vdW-DF-C09 gives the tetragonal Ag3Cu(100) surface (P4/nmm) (8.5 Å thick film) a workfunction of 4.22 eV.

DFT (PBEsol) gives tetragonal SrPtZn (P4/nmm) a bulk elastic modulus of 62 GPa.

DFT (PBEsol) gives MgLaIrSi2 (I-4m2) a density of states N(E) averaged over approximately EF ± 0.2 eV of 0.456 states/eV per atom, a VRH shear modulus G of 69.28 GPa, a Hill-averaged Young's modulus of 174.7 GPa, an elastic constant C11 of 180.7 GPa, an elastic constant C12 of 89.92 GPa and an elastic constant C13 of 85.75 GPa.

r2SCAN meta-GGA gives the (100) surface of Mg2Zn3S4Se (Imm2) (7.8 Å film) a VBM depth below vacuum of 6.30 eV.

HSE06 hybrid DFT predicts that a La substitutional on Ca in rhombohedral CaPdCuZn (R3m) (1 out of 8) has a ΔE_sub of -0.41 eV.

DFT (PBEsol) gives the L12 Pu3Ga(111) surface (5.1 Å thick film) (remark: not the ground state) a total magnetic moment per atom of 4.35 μ_B/atom.

r2SCAN meta-GGA predicts that the trigonal V4Cr2Mn3(10-11) surface (P-3m1) (12.6 Å thick film) has a density of states N(E) averaged over approximately EF ± 0.2 eV of 0.736 states/eV per atom.

r2SCAN meta-GGA gives As substituting for N (site 3 of 7) in Ga6Al2N7P (P3m1) (3.57% As) a lattice parameter a of 3.265 Å, a length of lattice vector c of 21.52 Å, an average bond length at the dopant site (4 nearest neighbors) of 2.245 Å and a lattice volume change on a per-atom basis of 2.715 %.

HSE06+D3(BJ) predicts that a sheet of monoclinic TiMo2S5Se (Cm) (2 layers thick) (remark: doubtful: this k-mesh is coarse for a metal) has an electron affinity of 5.87 eV.

PET-OMat-S (machine-learned potential) predicts that a neutral Ca vacancy in hexagonal SrCaNi4Sn2 (P-6m2) (32-site supercell, all Δμ = 0 relative to the elemental phases) has an E_f of 2.75 eV.

rigid-ion Morse (force field) predicts that SrAl2Ge2O8 (P-3) (remark: without LO-TO splitting) has a maximum zone-center phonon frequency (no LO-TO splitting) of 966 1/cm.

HSE06 hybrid DFT gives monoclinic PbCd2Se3 (C2/c) a formation energy of -0.60 eV atom⁻¹.

r2SCAN meta-GGA gives the (11-20) surface of AgCu4Al3 (P3m1) (5.5 Å film) (remark: doubtful: the k-mesh, or the interpolation on it, may be too coarse) a density of states N(E) averaged over approximately EF ± 0.2 eV of 0.361 states/eV per atom.

r2SCAN meta-GGA predicts that a neutral Zr vacancy in cubic ZrNi4Ga (F-43m) (simulation box of 24 atoms) has a density of states N(E) averaged over approximately EF ± 0.4 eV of 0.760 states/eV per atom.

HSE06 hybrid DFT gives a neutral Sr vacancy in SrCa2WN4 (Pmn21) (32-atom cell, from the pure elements) (remark: doubtful: it includes the strain energy of another functional's geometry) an E_f of 6.41 eV.

r2SCAN meta-GGA gives a vanadium substitutional on Fe (next to 2 Fe and 6 Si) in trigonal Fe2Si (P-3m1) (1 out of 24) (remark: doubtful: it includes the strain energy of another functional's geometry) a ΔE_sub of 0.01 eV.

HSE06 hybrid DFT predicts that tetragonal Sn3PbF12 (P4/mmm) (remark: doubtful: the cell and its end members may not have kept one structure) has an energy relative to the composition-weighted average of SnF3 and PbF3 in their Fm-3m forms of -19.75 meV atom⁻¹.

r2SCAN0 predicts that a Sb substitutional on P (site 2 of 3) in tetragonal Ga4BP5 (I-4m2) (1 out of 25) has a calculated largest energy gap near the Fermi level of 2.063 eV and a calculated energy of the lowest unoccupied state relative to the highest occupied state of 2.063 eV.

DD-r2SCANH gives a Pd substitutional on Ni in monoclinic Ni2VPO7 (Cm) (1 out of 6) (remark: doubtful: a missing or small moment may come from starting with too little spin, or none) a calculated largest energy gap near the Fermi level of 2.599 eV, a calculated energy of the lowest unoccupied state relative to the highest occupied state of 2.599 eV and a net spin magnetization integrated over the cell of 10 μB.

PET-OMAD-S (machine-learned potential) predicts that the cubic NbGe(001) surface (P2_13) (12.7 Å thick film) has a specific surface energy of 1.92 J/m².

HSE06 hybrid DFT gives a neutral Se vacancy (site 2 of 3) in trigonal Pb5SnSe6 (P-3m1) (simulation box of 36 atoms) (remark: doubtful) a calculated largest energy gap near the Fermi level of 0.374 eV.

HISS predicts that a neutral S vacancy (site 1 of 6) in rhombohedral Cd4Hg3S6Se (R3m) (simulation box of 42 atoms) has a calculated largest energy gap near the Fermi level of 1.064 eV and a calculated energy of the lowest unoccupied state relative to the highest occupied state of 1.064 eV.

DFT (PBEsol) predicts that orthorhombic BaSrCu6O8 (Immm) (remark: doubtful) has a shear sound speed (polycrystalline) of 2.595 km s⁻¹ and an elastic Debye temperature θD of 359.7 K.

r2SCAN meta-GGA gives a neutral Cs vacancy (9-fold site) in triclinic Cs3SnPSe7 (P-1) (simulation box of 24 atoms) a calculated largest energy gap near the Fermi level of 1.575 eV and a calculated energy of the lowest unoccupied state relative to the highest occupied state of 0.153 eV. Measurements on undoped Cs3SnPSe7 (triclinic, P-1) find a band gap of 2.09 eV.